Computed values

distorted cubic TaN(100) without adsorbates, Cl atom (in ClSn; bonded to Sn, and to Ta of the surface) of reacted SnCl4 (split into Cl2Sn (on Ta) and 2 × Cl (on Ta)), surface concentration Γ = 0.65 nm⁻² by r2SCAN+rVV10 (remark: the thin slab distorts; the surface is metastable, as it has a lower form; other products may be lower) → interatomic distance between bonded Cl and Sn atoms 2.79 Å, Cl–Ta(surf) bond length 2.48 Å, vertical position with respect to the top non-H surface atom prior to adsorption 1.9 Å